Calculated properties

Ti2TaSn (space group P42/mmc, tetragonal), biaxially strained by +1% in the (001) plane / SevenNet-l3i5 (machine-learned potential) / atomic volume 18.6 Å³ per atom